Computed values

the reaction SiCl3OC(CH3)(CHC(CH3)(O))* → acac* + SiCl3* on Ni/Si-terminated NiSi(010) (axes b < a < c), acac: acetylacetonate | rev-vdW-DF2 (remark: not checked against measurements; a lower, chelated state may have been missed) | reaction energy (each species adsorbed separately): -1.04 eV
the reaction H2* → 2 H* on Ru(10-15) precovered with 2.4 acac per nm², 1.69 nm² cell, acac: acetylacetonate | r2SCAN+rVV10//rev-vdW-DF2 (remark: not checked against measurements; it may split as it lands) | reaction energy (each species adsorbed separately): -0.51 eV
reaction Hf(CH3)(Cp)* → Hf(CH3)* + (Cp)* on Si-terminated HfSi(210) (axes b < c < a) | RPBE//rev-vdW-DF2 (remark: this method puts whole depositions too far uphill) | reaction energy (each species adsorbed separately): 1.55 eV
surface reaction Al(N(CH3)2)Cl2(ads) → AlCl2(ads) + N(CH3)2(ads) on the Al termination of NiAl(100) | r2SCAN+rVV10//rev-vdW-DF2 (remark: this method puts whole depositions too far uphill) | reaction energy (each species adsorbed separately): 0.35 eV
the reaction ZrCpCl3* + H* → ZrCpCl2* + HCl* on Al-terminated D023-ZrAl3(110) | optB88-vdW//rev-vdW-DF2 (remark: this method puts whole depositions too far uphill) | reaction energy (each species adsorbed separately): 1.41 eV
scission of surface-bound CCCHCC into surface-bound CCHCC and a carbon adatom on the Al/Ru termination of RuAl(110) | optB88-vdW//rev-vdW-DF2 (remark: not checked against measurements) | reaction energy (each species adsorbed separately): -0.21 eV
SrTiO3 in the amorphous state, reaction Ti-O + HCl → Ti-Cl + H-O of one molecule with one Ti-O bond, attack on Ti in one TiO4 unit, breaking a representative 1.8 Å bond to O with 1 Ti and 3 Sr neighbors at 109°, 114° and 124° to that bond | r2SCAN on r2SCAN+rVV10 geometries (remark: the same calculation in r2SCAN+rVV10 missed its lab check on reaction energies; a learned potential made the glass; other bonds change too; the search is unsure in glasses with a metal; the molecule falls apart with no barrier; the attacked bond doesn't fully break; includes a lasting rearrangement of the glass) | reaction energy (from the free gas and the empty glass, negative if favourable): 0.54 eV
α-AlF3(01-12) decorated with a single added AlF3 unit, ligand transfer F* + TiCl4 → Cl* + TiFCl3, which hands Cl to the added Al atom (originally bonded to 5 F; already with 2 Cl in place of as many F), in-plane supercell area: 1.92 nm2 | HSE06-D3(BJ)//r2SCAN+rVV10 (remark: not checked against measurements; other bonds change too; the product has a lower form) | reaction energy (from the separated reactants to the separated products): 0.84 eV | desorption energy of the gaseous product: 2.05 eV
β-Si3N4(0001) with 6.0 NH2 and 6.0 NH per nm², reaction N-GaEt2* + NH3 + NH3 → N-GaEt(NH2)* + C2H6 + NH3 (co-reactant's ligand exchange; following N-H* + GaEt3 → N-GaEt2* + C2H6; the grafted Ga is bonded to one N and one NH2 of the surface), 1.50 nm² cell | HSE06-D3(BJ)//r2SCAN+rVV10 with a ωB97M-V cluster correction (remark: not checked against measurements; other bonds change too) | reaction energy (from the separated reactants to the separated products): -0.38 eV | desorption energy of both gaseous products: 0.36 eV
the reaction SiH2Cl2* → SiH2Cl* + Cl* on Co/Si-terminated CoSi(100) precovered with 13.7 Si per nm², 1.17 nm² cell | optB88-vdW//rev-vdW-DF2 (remark: not checked against measurements) | reaction energy (each species adsorbed separately): -1.06 eV
elementary step *Ti(CH3) → *Ti(CH2) + *H on the Si/Ti-terminated (131) facet of TiSi2 (C54 structure, a < b < c) | rev-vdW-DF2 (remark: this method puts whole depositions too far uphill) | reaction energy (each species adsorbed separately): 0.50 eV
amorphous InGaZnO4, reaction Zn-O + H2 → Zn-H + H-O of one molecule with one Zn-O bond, mean over 3 typical bonds | r2SCAN+rVV10 (remark: this method missed its lab check on reaction energies; a learned potential made the glass; the search is unsure in glasses with a metal; reducing the cations instead may be far more favourable) | reaction energy (from the free gas and the empty glass, negative if favourable): 1.20 eV
Ta2O5 in the amorphous state, reaction Ta-O + HBr → Ta-Br + H-O of one molecule with one Ta-O bond, single reaction site picked for a low TS: breaking bond 1.89 Å, first shell of attacked Ta 5 O, first shell of leaving O 2 Ta, angle at leaving atom 160° | rev-vdW-DF2 on r2SCAN+rVV10 geometries (remark: the same calculation in r2SCAN+rVV10 missed its lab check on reaction energies; a learned potential made the glass; the search is unsure in glasses with a metal; the molecule splits at another bond first; the attacked bond doesn't fully break) | reaction energy (from the free gas and the empty glass, negative if favourable): 0.39 eV
bond-breaking step that turns adsorbed CH3CH2CH3 into adsorbed CH3CH2CH2 plus hydrogen adatom on Si/Ti-terminated Ti5Si3(0001) | rev-vdW-DF2 (remark: not checked against measurements; the program warned about an electronic state) | reaction energy (each species adsorbed separately): -1.89 eV
the reaction SiF* → F* + Si* on Si-terminated tetragonal WSi2(112) precovered with 12.1 O per nm², 1.24 nm² cell | r2SCAN+rVV10//rev-vdW-DF2 (remark: not checked against measurements; the surface itself rearranges; the layer rearranges into a higher form than its reference, and a lower one may exist; an adsorbed state may be short-lived; may include a further rebuilding of the surface) | reaction energy (each species adsorbed separately): -0.77 eV
amorphous Si4O5N2, reaction Si-N + HBr → Si-Br + H-N of one molecule with one Si-N bond, at one 1.73 Å bond picked as typical, with the attacked Si bonded to 2 O and 2 N, and the leaving N to 3 Si at angles of 107° and 129° to the bond | PBE0-D3(BJ) on r2SCAN+rVV10 geometries (remark: the same calculation in r2SCAN+rVV10 missed its lab check on reaction energies; a learned potential made the glass; the attacked bond doesn't fully break) | reaction energy (from the free gas and the empty glass, negative if favourable): 1.23 eV
reaction Cu(hfac)(vtms)* → Cu(CF3C(O)CC(CF3)O)(vtms)* + H* on Al/Cu-terminated θ-CuAl2(101), hfac: hexafluoroacetylacetonate, vtms: vinyltrimethylsilane, SiC5H12 | RPBE//rev-vdW-DF2 (remark: this method puts whole depositions too far uphill; a bond is so stretched that an adsorbate may be little more than its pieces) | reaction energy (each species adsorbed separately): 0.47 eV
surface reaction CH4_ads → CH3_ads + H_ads on single-crystal Ir(100) | r2SCAN+rVV10//rev-vdW-DF2 (remark: not checked against measurements) | reaction energy (each species adsorbed separately): -0.62 eV
reaction Al(N(CH3)2)(iPr-amd)* → Al(iPr-amd)* + N(CH3)2* on Al/Cu-terminated η2-CuAl(001) (axes b < c < a), iPr-amd: N,N'-diisopropylacetamidinate | r2SCAN+rVV10//rev-vdW-DF2 (remark: this method puts whole depositions too far uphill) | reaction energy (each species adsorbed separately): 0.75 eV
α-cristobalite SiO2(101) with 4.9 single silanols per nm², reaction O-H* + Co(acac)3 → O-Co(acac)2* + Hacac (first ligand exchange), 1.63 nm² cell | RPBE//r2SCAN+rVV10 (remark: not checked against measurements; a structure isn't fully relaxed) | reaction energy (from the separated reactants to the separated products, at the best site found): 1.14 eV
(0001) surface of cobalt carrying 10.7 F per nm² on the terrace, etch step *CoF + *F → CoF2(g) (the Co is an adatom, and takes F from the terrace), in-plane supercell area: 0.84 nm2 | rev-vdW-DF2//r2SCAN+rVV10 (remark: not checked against measurements; the open-shell product is less sure) | reaction energy (to the separated products): 1.29 eV | desorption energy of the gaseous product: 1.65 eV | desorption energy of the gaseous product (from its lowest adsorbed form found): 2.04 eV
SiOCN (amorphous, 11 at% H, model formula Si40O40N18C10H14), reaction Si-O + HBr → Si-Br + H-O of one molecule with one Si-O bond, Si–O scission at a site chosen as representative, 1.61 Å bond, target Si bound to 2 O, 1 N and 1 C, leaving-group O shared by 2 Si with a bridging angle of 152° | r2SCAN+rVV10 (remark: this method missed its lab check on reaction energies; the glass is a bond-switching model; the attacked bond doesn't fully break) | reaction energy (from the free gas and the empty glass, negative if favourable): 1.42 eV
the reaction AlH2* + NiCl2* → AlH2Cl* + NiCl* on Al-terminated Ni2Al3(10-11) | optB88-vdW//rev-vdW-DF2 (remark: this method puts whole depositions too far uphill) | reaction energy (each species adsorbed separately): -0.20 eV
hydroxylated MgO(111), 13.1 bridging OH/nm², etch step *Mg + *OH + HI(g) → *Mg-I + H2O(g) (HI turning OH into H2O), lateral cell size: 0.91 nm² | r2SCAN+rVV10 (remark: not checked against measurements) | reaction energy (from the separated reactants to the separated products): -0.35 eV
amorphous Hf2Si2O5N2, reaction Si-O + HBr → Si-Br + H-O of one molecule with one Si-O bond, at one 1.59 Å bond picked as typical, with the attacked Si bonded to 4 O, and the leaving O to 1 Si and 1 Hf at an angle of 129° to the bond | rev-vdW-DF2 on r2SCAN+rVV10 geometries (remark: the same calculation in r2SCAN+rVV10 missed its lab check on reaction energies; a learned potential made the glass; other bonds change too; the search is unsure in glasses with a metal; the molecule splits at another bond first; the attacked bond doesn't fully break) | reaction energy (from the free gas and the empty glass, negative if favourable): 0.73 eV
the reaction Rh(acac)(CO)2* + O* → Rh(CO)2* + CH3C(O)2CHC(CH3)O* on Rh(100), acac: acetylacetonate | optB88-vdW//rev-vdW-DF2 (remark: this method puts whole depositions too far uphill) | reaction energy (each species adsorbed separately): 0.70 eV
decomposition of surface-bound NH3 to surface-bound NH2 and H on Mo(321) with 14.4 coadsorbed NH per nm², periodic surface cell of 1.11 square nanometres | optB88-vdW//rev-vdW-DF2 (remark: not checked against measurements; the search may have missed a lower arrangement of the layer) | reaction energy (each species adsorbed separately): -1.35 eV
HfAl2O5 in the amorphous state, reaction Al-O + H2 → Al-H + H-O of one molecule with one Al-O bond, mean of representative bonds, n = 3 | r2SCAN on r2SCAN+rVV10 geometries (remark: the same calculation in r2SCAN+rVV10 missed its lab check on reaction energies; a learned potential made the glass; the search is unsure in glasses with a metal; many such bonds gave no path; at some sites the attacked bond doesn't fully break) | reaction energy (from the free gas and the empty glass, negative if favourable): 1.95 eV
fivefold-coordinated site on ScF3(100), ligand transfer F* + AlCl(CH3)2 → CH3* + AlFCl(CH3), which hands CH3 to a top Sc atom (originally bonded to 5 F; already with 1 CH3 in place of as many F), in-plane supercell area: 1.62 nm2 | RPBE//r2SCAN+rVV10 (remark: not checked against measurements; a state may be metastable) | reaction energy (from the separated reactants to the separated products, in the surface's lowest form found): 1.21 eV
surface reaction SiF2(CH3)2_ads → SiF(CH3)2_ads + F_ads on single-crystal Pt(111) | r2SCAN+rVV10//rev-vdW-DF2 (remark: not checked against measurements) | reaction energy (each species adsorbed separately): 1.00 eV
Si0.5Ge0.5(100)-(2×1), with one Cl on each dimer atom, etch step H(g) → H (on its neighbour Si), with the surface's Ge-Si parted (the first reaction of H• near the Ge-Si dimer bond of (*Si)2(*SiCl)GeCl), near the site: one Si atom starts bonded to Cl at 2.04, Ge at 2.38, Ge at 2.39, Ge at 2.46 Å, 1.22 nm² cell | HSE06-D3(BJ)//r2SCAN+rVV10 (remark: not checked against measurements; its electronic state is in doubt; one random arrangement of the alloy) | reaction energy (from the separated reactants to the product): -1.03 eV
fluorinated β-Ga2O3(010), θ(F) = 11.6 nm⁻², ligand transfer F* + TiCl4 → Cl* + TiFCl3, which hands Cl to a top Ga atom (originally bonded to 3 F and 2 O; already with 1 Cl in place of as many F), in-plane supercell area: 1.37 nm2 | HSE06-D3(BJ)//r2SCAN+rVV10 (remark: not checked against measurements; the ligand ends on another atom; the surface is metastable, as it has a lower form) | reaction energy (from the most strongly bound state found to the separated products): 1.38 eV